* diamond-cubic Ge [Fd-3m], V(Ge)-F(i), at the measured lattice, charge -2, spin 1/2, about C1 symmetry, nucleus: F with 1 Ge at 1.80 Å, part of the defect, 2.6 Å from the atom with the most spin: DD-PBE0 on HSE06 geometries (remark: probably depends on the cell's size; sensitive to the k-mesh) ¹⁹F isotropic hfc constant 20.3 MHz, anisotropic ¹⁹F hyperfine constant b (A∥ = a + 2b) 16.2 MHz, Voronoi spin population of the atom 0.020 electrons
* alpha-quartz SiO2 [P3221], As on Si's site next to F on O's site, charge -1, spin 1/2, about C1 symmetry, nucleus: F with 1 Si at 1.58 Å, part of the defect, 2.83 Å from the atom with the most spin: PBEsol on HSE06 geometries (remark: this charge is never the stable one; in a test radical the isotropic part was over 25% off the all-electron value) ¹⁹F isotropic hfc constant 164 MHz, anisotropic ¹⁹F hyperfine constant b (A∥ = a + 2b) 12.7 MHz
* monoclinic HfO2 [P21/c], F(O)-F(i), charge -1, spin 1/2, on the O site with 3 Hf at a mean 2.08 Å, about C1 symmetry, nucleus: F with 3 Hf at 2.18 to 2.30 Å, 1 F at 2.23 Å and 1 O at 2.39 Å, part of the defect, 2.3 Å from the atom with the most spin: DD-PBE0 on HSE06 geometries ¹⁹F isotropic hfc constant 5.63 MHz, anisotropic ¹⁹F hyperfine constant b (A∥ = a + 2b) 4.93 MHz, Voronoi spin population of the atom 0.007 electrons
* 4H-SiC, F(C)-N(C), 4H polytype, charge +1, spin 1/2, on the hexagonal site of C and the quasi-cubic site of C, about C1 symmetry, nucleus: F with 1 Si at 1.61 Å, part of the defect, 2.24 Å from the atom with the most spin: PBEsol on HSE06 geometries (remark: this charge is never the stable one; in a test radical the isotropic part was over 25% off the all-electron value) ¹⁹F isotropic hfc constant 162 MHz, anisotropic ¹⁹F hyperfine constant b (A∥ = a + 2b) 38.6 MHz
* wurtzite GaN [P63mc], P on N's site next to interstitial F, charge 0, spin 1/2, about Cs symmetry, nucleus: F with 1 P at 2.07 Å, 3 Ga at 2.08 to 2.11 Å and 2 N at 2.36 Å, part of the defect, 2.07 Å from the atom with the most spin: DD-PBE0 on HSE06 geometries (remark: this charge is never the stable one) ¹⁹F isotropic hfc constant 536 MHz, anisotropic ¹⁹F hyperfine constant b (A∥ = a + 2b) 256 MHz, Voronoi spin population of the atom 0.133 electrons
* InGaZnO4 [P2/m], F(O)-F(i), Ga and Zn ordered in rows, charge +2, spin 1, on the O site with 2 Ga and 2 Zn at a mean 1.99 Å, about C1 symmetry, nucleus: F with 1 Ga at 1.89 Å and 2 Zn at 2.00 to 2.03 Å, part of the defect, 4.51 Å from the atom with the most spin: PBEsol on HSE06 geometries (remark: the defect's images may have set the spin's place; in a test radical the isotropic part was over 25% off the all-electron value) ¹⁹F isotropic hfc constant -3.31 MHz, anisotropic ¹⁹F hyperfine constant b (A∥ = a + 2b) 17.4 MHz
* zinc-blende SiGe, F(i) defect, an ordered alloy, charge 0, spin 1/2, about Cs symmetry, nucleus: F with 1 Si at 1.64 Å, part of the defect, 2.2 Å from the atom with the most spin: DD-PBE0 on HSE06 geometries (remark: this charge is never the stable one) ¹⁹F isotropic hfc constant 387 MHz, anisotropic ¹⁹F hyperfine constant b (A∥ = a + 2b) 15.3 MHz, Voronoi spin population of the atom 0.034 electrons
* β-Ga2O3, F(O)-N(O), charge +1, spin 1/2, on the O site with 3 Ga at a mean 1.91 Å and the O site with 3 Ga at a mean 1.87 Å, about C1 symmetry, nucleus: F with 2 Ga at 1.92 to 2.17 Å, part of the defect, 2.89 Å from the atom with the most spin: DD-PBE0 on HSE06 geometries ¹⁹F isotropic hfc constant -3.36 MHz, anisotropic ¹⁹F hyperfine constant b (A∥ = a + 2b) 6.22 MHz, Voronoi spin population of the atom 0.002 electrons